Compound  System  Method  Remark  Cl 2p3/2 core-electron binding energy (CEBE) from the adsorbate-free substrate's vacuum level on a scale anchored to one measured line [eV]
bare a-InGaZnO4  Cl atom (bonded to 2 Zn of the surface) of reacted Cl2 (split into Cl (on Zn) and Cl (on O and Zn)), surface concentration Γ = 0.86 nm⁻²  r2SCAN ΔSCF on r2SCAN+rVV10 geometries  its lab check passed, but had no case like this; one small patch, and a learned potential made the glass; other products may be lower  205.02